DFT results

Formula; Symmetry; Functional; Result
α-RuP4; -; r2SCAN meta-GGA; "1D u_rms(Ru) at 298 K 0.052 angstrom; 1D u_rms(P) at 298 K 0.060 angstrom"
Ca5BaTe6; C2/m; r²SCAN+rVV10; "1D u_rms(Ba) at 298 K 0.105 angstrom; 1D u_rms(Ca) at 298 K 0.114 angstrom; 1D u_rms(Te) at 298 K 0.105 angstrom"
Fe2NiSi; F-43m; r2SCAN meta-GGA; "1D u_rms(Fe) at 298 K 0.062 angstrom; 1D u_rms(Ni) at 298 K 0.068 angstrom; 1D u_rms(Si) at 298 K 0.068 angstrom"
PdAg2F5; C2/c; r2SCAN meta-GGA; "1D u_rms(Ag) at 298 K 0.133 angstrom; 1D u_rms(Pd) at 298 K 0.100 angstrom; 1D u_rms(F) at 298 K 0.152 angstrom"
Ga3Ni2; P-3m1; r2SCAN meta-GGA; "1D u_rms(Ni) at 298 K 0.072 angstrom; 1D u_rms(Ga) at 298 K 0.080 angstrom"
antiperovskite SnSr3O; Pm-3m; r²SCAN+rVV10; "1D u_rms(Sr) at 298 K 0.107 angstrom; 1D u_rms(Sn) at 298 K 0.095 angstrom; 1D u_rms(O) at 298 K 0.090 angstrom"
c-Zr3N4; I-43d; r2SCAN meta-GGA; "1D u_rms(Zr) at 298 K 0.059 angstrom; 1D u_rms(N) at 298 K 0.066 angstrom"
Y3RuO7; C2221; r2SCAN meta-GGA; "1D u_rms(Y) at 298 K 0.073 angstrom; 1D u_rms(Ru) at 298 K 0.055 angstrom; 1D u_rms(O) at 298 K 0.087 angstrom"
SnHfCa2N4; P2/m; r2SCAN meta-GGA; "1D u_rms(Ca) at 298 K 0.067 angstrom; 1D u_rms(Hf) at 298 K 0.062 angstrom; 1D u_rms(Sn) at 298 K 0.060 angstrom; 1D u_rms(N) at 298 K 0.066 angstrom"
CrN2; P-6m2; r2SCAN meta-GGA; "1D u_rms(Cr) at 298 K 0.039 angstrom; 1D u_rms(N) at 298 K 0.051 angstrom"
PbLiP3O9; P-1; r2SCAN meta-GGA; "1D u_rms(Li) at 298 K 0.136 angstrom; 1D u_rms(Pb) at 298 K 0.104 angstrom; 1D u_rms(P) at 298 K 0.087 angstrom; 1D u_rms(O) at 298 K 0.116 angstrom"
SrLiN; P4_2/mmc; r2SCAN meta-GGA; "1D u_rms(Li) at 298 K 0.120 angstrom; 1D u_rms(Sr) at 298 K 0.090 angstrom; 1D u_rms(N) at 298 K 0.101 angstrom"
scotlandite (PbSO3); -; r2SCAN meta-GGA; "1D u_rms(Pb) at 298 K 0.123 angstrom; 1D u_rms(S) at 298 K 0.097 angstrom; 1D u_rms(O) at 298 K 0.127 angstrom"
SnNa8Sb4; Fd-3m; r²SCAN+rVV10; "1D u_rms(Na) at 298 K 0.174 angstrom; 1D u_rms(Sn) at 298 K 0.125 angstrom; 1D u_rms(Sb) at 298 K 0.129 angstrom"
infinite-layer NiLaO2; -; r²SCAN+U; "1D u_rms(La) at 298 K 0.076 angstrom; 1D u_rms(Ni) at 298 K 0.077 angstrom; 1D u_rms(O) at 298 K 0.088 angstrom"
cubic Dy2O3; -; r2SCAN meta-GGA; "1D u_rms(Dy) at 298 K 0.062 angstrom; 1D u_rms(O) at 298 K 0.074 angstrom"
RbFe2S3; Cmcm; r2SCAN meta-GGA; "1D u_rms(Rb) at 298 K 0.174 angstrom; 1D u_rms(Fe) at 298 K 0.122 angstrom; 1D u_rms(S) at 298 K 0.141 angstrom"
ordered Hg0.75Zn0.25S; P-43m; r²SCAN+rVV10; "1D u_rms(Hg) at 298 K 0.182 angstrom; 1D u_rms(Zn) at 298 K 0.127 angstrom; 1D u_rms(S) at 298 K 0.128 angstrom"
SrN2; I4/mmm; r2SCAN meta-GGA; "1D u_rms(Sr) at 298 K 0.089 angstrom; 1D u_rms(N) at 298 K 0.101 angstrom"
AgInTeSe; Cc; r²SCAN+rVV10; "1D u_rms(Ag) at 298 K 0.199 angstrom; 1D u_rms(In) at 298 K 0.141 angstrom; 1D u_rms(Te) at 298 K 0.145 angstrom; 1D u_rms(Se) at 298 K 0.145 angstrom"
BaAs2O6; P6_3/mcm; r2SCAN meta-GGA; "1D u_rms(Ba) at 298 K 0.082 angstrom; 1D u_rms(As) at 298 K 0.064 angstrom; 1D u_rms(O) at 298 K 0.081 angstrom"
GaSrGeH; P3m1; r2SCAN meta-GGA; "1D u_rms(Sr) at 298 K 0.100 angstrom; 1D u_rms(Ga) at 298 K 0.092 angstrom; 1D u_rms(Ge) at 298 K 0.093 angstrom; 1D u_rms(H) at 298 K 0.153 angstrom"
BeLa3SbS7; P6_3; r2SCAN meta-GGA; "1D u_rms(La) at 298 K 0.104 angstrom; 1D u_rms(Be) at 298 K 0.108 angstrom; 1D u_rms(Sb) at 298 K 0.102 angstrom; 1D u_rms(S) at 298 K 0.107 angstrom"
CaBa2O3; P-3m1; r2SCAN meta-GGA; "1D u_rms(Ba) at 298 K 0.093 angstrom; 1D u_rms(Ca) at 298 K 0.101 angstrom; 1D u_rms(O) at 298 K 0.107 angstrom"